Simulation summary

orthorhombic Mn₄Pt₂CuAg in C222; SevenNet-l3i5 (machine-learned potential) (remark: not the ground state); highest zone-centre vibration of the computed cell: 260.9 cm⁻¹; energy of mixing from Mn2PtCu and Mn2PtAg in the I-4m2 structure: -14.74 meV/atom
monoclinic Ba₂Ag₂Cu₂Se₃S in Cm; MACE-MPA-0 (machine-learned potential); highest zone-centre vibration of the computed cell: 335.6 cm⁻¹